Calculated properties

Task: estimate the the study of doping limits (r2SCAN, against HSE06's band edges) result for Ca3Ga3N5 [P-1].
Answer: n-type doping limit below the conduction-band bottom 0.18 eV, p-type doping limit above the valence-band top 0.91 eV and lower doping limit 0.18 eV

Task: estimate the a hydrogen-like model (on r2SCAN+rVV10's band mass) result for interstitial Al in Mg2CdSe3 [Cc] (remark: a hydrogen-like estimate).
Answer: defect's donor level, below the conduction-band bottom 0.05 eV